DFT results

[PBE] CuAl2-type Cr₂B: magnetic moment = 0.00 μB/atom